DFT results

Task: estimate the scattering in proportion to the density of states in r2SCAN with spin-orbit coupling result for orthorhombic CsZnTiOF5 in No. 74 (temperature: 600, doping: 21).
Answer: Seebeck coefficient α with DOS-proportional scattering at an n-type doping level of 10²¹ cm⁻³ and 600 K -199 μV/K and thermoelectric power for 10²¹ holes/cm³ at 600 K assuming a relaxation time inversely proportional to the density of states 137 μV/K